Calculated properties

CH3CH2I(ads) → CH2CH2I(ads) + H(ads) on acetylacetonate-covered Rh(111) (1.9 ligands/nm²), 1.57 nm² cell, acac: acetylacetonate / RPBE//rev-vdW-DF2 (remark: not checked against measurements; an adsorbed state may be short-lived) / ΔE of reaction with adsorbates at infinite separation 0.57 eV
product complex of the gas-phase ligand exchange TiHCpCl2 + SiH4 → TiH2CpCl + SiH3Cl, S = 0 / PW6B95-D3(BJ)//ωB97X-D3(BJ) (remark: not checked against measurements) / relative enthalpy at 298 K (vs. separated reactants) 43.8 kJ/mol
zinc-blende GaP in F-43m, Mg on Ga's site next to Mg on Ga's site, charge -1, spin 1/2, about C2v symmetry, nucleus: Ga with 4 P at 2.31 to 2.37 Å, 2.31 Å from the atom with the most spin, mean of 2 alike / r²SCAN on HSE06 geometries (remark: probably depends on the cell's size) / site spin magnetisation (Voronoi-cell integration) -0.001 electrons
MgO, substitutional boron impurity at the magnesium site, 0 charge state, C_3v configuration / HSE06 at r²SCAN's lattice / average distance between the defect B atom and 3 neighboring O atoms 1.534 Å
surface reaction Si(CH3)2* → SiCH3* + CH3* on η2 CuAl(001) (Al/Cu termination, b < c < a setting) / RPBE//rev-vdW-DF2 / E_TS − E_IS, with the adsorbed reactant as initial state 0.93 eV
gas-phase abstraction TiCpCl3 + GeH3 → TiCpCl2 + GeH3Cl / PBE0-D3(BJ)//ωB97X-D3(BJ) (remark: the same calculation in ωB97M-V missed its lab check on transition metals' reaction enthalpies) / enthalpy of reaction at 298 K -63.3 kJ/mol
AlN, substitutional titanium impurity at the aluminum site adjacent to a substitutional zinc impurity at the aluminum site, charge +1, spin 1/2, about Cs symmetry, nucleus: Al with 4 N at 1.87 to 1.90 Å, 1.9 Å from the atom with the most spin, mean of 2 alike / HSE / ²⁷Al C_Q 4.80 MHz / asymmetry parameter of the electric-field-gradient (EFG) tensor 0.48 / site spin magnetisation (Voronoi-cell integration) -0.003 electrons / l = 0 projected spin population in the atom's PAW sphere -0.003 electrons / p-orbital spin population in the atom's PAW sphere -0.004 electrons / d-orbital spin population in the atom's PAW sphere 0.003 electrons
cubic MgZn7Se8 in F-43m, #216, substitutional nickel impurity at the zinc site, ordered alloy, 24g site, 4 Se neighbours at a mean 2.46 Å / r²SCAN with HSE06 band edges (remark: this method missed its lab check on levels) / ZPL (h⁺ capture at q = -1) 1.90 eV / E_rel (h⁺ capture at q = -1) 0.19 eV / average phonon energy ⟨ħω⟩ for hole trapping at a defect of charge -1 24 meV / HR factor S, lower limit (h⁺ capture, charge state -1) 7.9 / classical nonradiative hole-trapping barrier (defect charge -1 before capture) 3.93 eV / PL band width W(300 K) for hole capture by the -1 state 0.24 eV
amorphous gallium zinc oxide with an atomic Ga:Zn ratio of 1:2, Ga atom (neighbours O at 1.86, 1.88, 1.88 and 1.92 Å; nearest metal Zn at 2.80 Å; 4.9 Å from the defect) at an O vacancy holding one H (charge 0; as H on metal; the missing O was bonded to 3 Ga; nearest metals Ga at 1.7 Å, Ga at 1.9 Å, Ga at 2.3 Å, Zn at 3.4 Å and Zn at 3.7 Å) / LAK on r²SCAN geometries (remark: a learned potential made the glass; it may ionize in a larger cell; this form is never the stable one in HSE06) / site-projected s spin magnetisation (PAW sphere) 0.009 electrons / p-orbital spin population in the atom's PAW sphere 0.005 electrons / d-projected spin population within the atomic PAW sphere 0.001 electrons
AlCl2I* → AlCl2* + I* on Al/Cu-terminated θ-CuAl2(101) / RPBE//rev-vdW-DF2 / E_TS − E_IS, with the adsorbed reactant as initial state 0.09 eV / transition-state level on the energy profile, with the gas-phase reactant as zero -0.74 eV
SiH2Cl on nickel-terminated δ-Ni2Si(100) (axes b < a < c) with a pre-existing CO coverage of 5.7 per nm², simulation cell of 1.05 nm² in the surface plane / r²SCAN+rVV10//rev-vdW-DF2 (remark: the same calculation in rev-vdW-DF2 missed its lab check on clean surfaces; the layer rearranges into a higher form than its reference, and a lower one may exist) / formation energy referenced to gas-phase SiH4, HCl and H2 -2.23 eV / change in adsorption energy relative to the clean surface (positive = weaker binding) 0.84 eV
Ru(0001) (clean surface), C atom (bonded to H and 2 C, and to Ru of the surface; one of 4 alike) of intact adsorbed RuCp2, adsorption density 0.99 nm⁻² / PBEsol ΔSCF on r²SCAN+rVV10 geometries (remark: its lab check passed, but had no case like this; partly dissociated, with a bond stretched by over 18%) / C 1s BE (vs. E_F, one-point calibration to experiment) 284.24 eV
Rh interstitial in a-Ga2O3, ground-state site in each structural model, averaged over models / HSE06 on r²SCAN geometries (remark: not checked against measurements; a learned potential made the glass; charge or spin leaves the guest in some cells; an electronic state is unsure) / (+1/0) level relative to the valence band maximum 3.43 eV
a-InGaZnO (In:Ga:Zn = 2:1:2), Ga atom (bonded to 4 O; 2.31 Å from the defect) at interstitial H (charge -1; as a hydroxyl; nearest metals Ga at 2.3 Å, Zn at 2.4 Å, In at 2.9 Å, Zn at 3.1 Å and In at 3.3 Å) / r²SCAN (remark: such values missed their lab check; a learned potential made the glass; the structure isn't a minimum in HSE06; metals trap two of the electrons, and in HSE06 such forms are almost never as stable as charge +1; includes a lasting rearrangement of the glass; the sign means little, as η is near 1) / ⁷¹Ga quadrupole coupling C_Q (eQV_zz/h) 7.1 MHz / EFG tensor asymmetry 0.90
Si–Si bond oxidation in SiH(SiH3)(OH)-SiH3 (Si cluster model) by aqueous ClO⁻, concerted oxidation with 3 additional explicit waters, etchant concentration 1 mol L⁻¹ / r²SCAN-D4/SMD//B3LYP-D4 (remark: this method missed its lab check) / free energy of the pre-reaction complex with respect to the isolated reactants at 25 °C 8.9 kJ/mol / Gibbs energy of the transition state relative to the separated reactants (2 Si-O bonds form, Si-Si breaks and O-Cl breaks, 25 °C) 36.0 kJ/mol / G(product complex) − G(separated reactants) at 25 °C -478.7 kJ/mol
aqueous germanium–germanium bond oxidation in the Ge(OH)F2–GeH3 cluster model of Ge with HO2⁻ as the oxidant, explicit solvation by 3 extra waters, 1 molar etchant, oxidation in more than one elementary step / ωB97M-V/SMD//B3LYP-D4 (remark: this method missed its lab check) / free energy of the pre-reaction complex with respect to the isolated reactants at 25 °C -7.5 kJ/mol / ΔG(TS1) vs. separated reactants (Ge-O forms, Ge-Ge breaks, 25 °C) 26.7 kJ/mol / relative Gibbs free energy of the intermediate at 25 °C (bond broken and not replaced, separated reactants = 0) -38.9 kJ/mol / G(product complex) − G(separated reactants) at 25 °C -423.7 kJ/mol
HCl-dosed-and-adsorbed Ge(100)(2×1)-H (one H atop each dimer atom, 0.8 HCl taken up per nm²), reaction HCl(g) → HCl(surface, split or whole), lateral cell area of 1.28 nm² / r²SCAN+rVV10 (remark: this method missed its lab check on metals; a rebuilt layer, which a real surface needn't reach) / average ΔE of reaction over the coverage range from zero to the present coverage -0.69 eV
antiferrodistortive SrTiO3, substitutional ruthenium impurity at the titanium site, spin state with total moment 1 μB for defect charge -1 and 0 μB for defect charge -2 / HISS (remark: the carrier changes its orbital on the way; depends on the cell's size; may include a distortion of the host itself; such barriers missed their lab check, and real ones can be far lower) / E_b,n (classical, CC diagram, q = -1 before capture) 0.00 eV / Marcus electron-capture barrier, q = -1 0.00 eV / Marcus barrier height for hole trapping at the defect with charge -2 2.28 eV
cubic InP in F-43m, #216, substitutional Se on the P site at the In-core 90° Shockley partial, Burgers vector 1/6⟨112⟩, line along ⟨110⟩, glide plane (111), core structure: glide set, with the double-period reconstruction, one defect per 16.7 Å of line / HSE06 on r²SCAN geometries (remark: the same calculation in r2SCAN missed its lab check in Si; includes the potential of a charged line, which depends on the cell) / E_b to the dislocation (E_b > 0 attractive), E_F − E_VBM = 0.82 eV 0.53 eV / E_b to the dislocation (E_b > 0 attractive), E_F − E_VBM = 1.35 eV 0.53 eV
a-InGaZnO (In:Ga:Zn = 2:1:3), O atom (bonded to 1 In and 3 Zn at 1.93 to 2.17 Å), non-defective cell, melt-quench realization 4 / HSE06 on r²SCAN geometries (remark: such values missed their lab check; a learned potential made the glass) / ¹⁷O C_Q -1.28 MHz
pristine TiN (100) facet, Sn atom (in C6H18N3Sn; bonded to 3 N) of the adsorbed product of the step Sn(NMe2)4 → Sn(NMe2)3* + NMe2*, adsorption density 0.86 nm⁻² / r²SCAN ΔSCF on r²SCAN+rVV10 geometries (remark: not checked against measurements; the product may have lower forms) / core-level Sn 3d5/2 binding-energy shift (relative to Sn bonded to 4 N in gaseous Sn(NMe2)4, after adding the adsorbate-free surface's work function) -1.93 eV / initial-state part of the Sn 3d5/2 shift (relative to Sn bonded to 4 N in gaseous Sn(NMe2)4, after adding the adsorbate-free surface's work function) -0.09 eV / final-state (screening) part of the Sn 3d5/2 shift (relative to Sn bonded to 4 N in gaseous Sn(NMe2)4, after adding the adsorbate-free surface's work function) -1.84 eV
SiN:H (Si-rich, amorphous, H content 13 at.%, model Si52N56H16), reaction Si-H + H2 → Si-H + H2 of one molecule with one Si-H bond, at one 1.49 Å bond picked as typical, with the attacked Si bonded to 1 H, 1 N and 2 Si, and the leaving H to 1 Si, in the product / r²SCAN+rVV10 (remark: the glass is a bond-switching model) / Bader atomic charge Q of the attacked silicon centre 1.42 e / Bader charge q of the attacking H from the incoming molecule -0.66 e
unmodified gold (111), ordered monolayer of the sulfonic acid C6H6O3S (R-SO3H → RSO3* + ½ H2, R = phenyl), packing density 3.92 molecules/nm², 2 per supercell / optB88-vdW on rev-vdW-DF2 geometries (remark: this kind of calculation missed its lab check; such changes were mostly too negative; noisy by about 0.05 eV; without the herringbone reconstruction) / ΔΦ -1.52 eV
amorphous gallium zinc oxide with an atomic Ga:Zn ratio of 5:1, O atom (bonded to 2 Ga and 1 Zn; 3.75 Å from the defect) at an O vacancy (charge 0; the missing O was bonded to 3 Ga; nearest metals Ga at 1.5 Å, Ga at 1.8 Å, Ga at 2.4 Å, Zn at 3.2 Å and Ga at 3.5 Å) / LAK on r²SCAN geometries (remark: such values missed their lab check; a learned potential made the glass) / ¹⁷O C_Q 5.94 MHz
amorphous indium gallium oxide with an atomic In:Ga ratio of 2:1, H atom (neighbours Ga at 1.53 Å (which has 3 O), In at 2.38 Å (5 O); nearest O at 2.40 and 2.57 Å) at an O vacancy holding one H (charge -1; as H on metal; the missing O was bonded to 2 In and 2 Ga; nearest metals In at 1.6 Å, In at 2.0 Å, Ga at 2.2 Å, Ga at 3.0 Å and Ga at 3.3 Å) / r²SCAN (remark: such values missed their lab check, which had only other elements; a learned potential made the glass; it may ionize in a larger cell; metals trap two of the electrons, and in HSE06 such forms are almost never as stable as charge +1; includes a lasting rearrangement of the glass) / C_Q(²H) 0.087 MHz / EFG tensor asymmetry 0.06
fluorine substituting for oxygen in amorphous InGaZnO4, O site originally coordinated by three In at 2.05, 2.06 and 2.12 Å, Fermi level at the CBM, relative to ½F2 and ½O2 / HISS (remark: a learned potential made the glass; not checked against measurements; one site in one model) / defect formation energy E^f[X^q] for q = +1 -0.61 eV
amorphous indium gallium oxide with an atomic In:Ga ratio of 1:2, O atom (bonded to 3 In and 1 Ga; 3.12 Å from the defect) at an O vacancy (charge +2; the missing O was bonded to 2 In and 1 Ga; nearest metals In at 1.6 Å, Ga at 2.6 Å, In at 2.6 Å, Ga at 3.1 Å and Ga at 3.6 Å) / HSE06 on r²SCAN geometries (remark: such values missed their lab check; a learned potential made the glass; includes a lasting rearrangement of the glass) / ¹⁷O C_Q -2.76 MHz
alpha-quartz GeO2, substitutional sulfur impurity at the oxygen site, total magnetization (μB): 0 for q = +2, 1 for q = +1, metastable minimum for q = +2 / r²SCAN (remark: the same atoms are lower as another defect; the carrier changes its orbital on the way; one vibration describes it poorly; from an extrapolated curve; such barriers missed their lab check, and real ones can be far lower) / Marcus barrier height for hole trapping at the defect with charge +1 0.51 eV
cubic Ir in Fm-3m, #225, brittle cleavage parallel to the (210) crystallographic plane, stepped cut, 4.71 Å × 7.19 Å cell with a cell angle of 77° / r²SCAN (remark: not checked against measurements) / ideal work of separation to form two relaxed surfaces in the most favorable configuration found with r2SCAN 6.51 J/m^2
tetragonal HfSiO4 in I41/amd, #141, substitutional copper impurity at the hafnium site, spin state with total moment 2 μB for defect charge -1 and 1 μB for defect charge -2 / HISS (remark: from an extrapolated curve; such barriers missed their lab check, and real ones can be far lower) / ΔE_b for hole capture, q = -2 (classical, from potential energy curves along the configuration coordinate) 0.08 eV
Sc(N(CH3)2)3 + SiH4 → Sc(N(CH3)2)2(SiH3) + HN(CH3)2 (silylation, gas phase) / ωB97X-D3(BJ) / first reactant's reacting Sc–N bond length 2.00 Å / Mayer bond index for the Sc-N bond that reacts in the first reactant 0.88 / Hirshfeld partial charge on the Sc atom of the first reactant 0.68 e / r(H-Si) for the reacting bond of reactant 2 1.48 Å / Mayer bond order of the reacting H-Si bond in the second reactant 0.96
alpha-cristobalite SiO2 (101) surface, single silanol coverage 4.9 /nm², reaction O-V(NMe2)3* + H2O → O-V(NMe2)2(OH)* + HNMe2 (co-reactant's ligand exchange; following O-H* + V(NMe2)4 → O-V(NMe2)3* + HNMe2; the grafted V is bonded to one O of the surface), 1.63 nm² slab cell / transition-state theory on r²SCAN+rVV10 (remark: this method missed its lab check on barriers; the products lie above the transition state; the reference surface isn't in its lowest form; the reference surface relaxed to a lower form) / log10 k_ads→TS (k in s⁻¹) at 400 °C 10.3